{"formula": "germanium-I", "case": "pair made of a substitutional In atom and a substitutional N atom (In_Ge–N_Ge), at the measured lattice, charge 0, atom: Ge with 1 N at 2.06 Å and 3 Ge at 2.48 to 2.52 Å, 2.1 Å from the defect", "xc": "r2SCAN ΔSCF", "remark": "such values missed their lab check; one k-point can split like atoms by about 0.3 eV; less sure, as charge may have moved towards the hole", "Ge 2p XPS chemical shift relative to the defect-free host [eV]": 0.63, "final-state contribution to the Ge 2p core-level shift relative to the perfect crystal [eV]": 0.09}